When TiSn3O8 (space group No. 71) is calculated with PBE, the volume is 12.1 Å3/atom.